We ran HSE06 with independent particles on Ba2Sr2AsPH2 [P21] (wavelength: 1550) and found that its absorption coefficient at 1550 nm on HSE06's bands is 0 per μm and its electronic permittivity by independent particles on HSE06's bands is 6.13.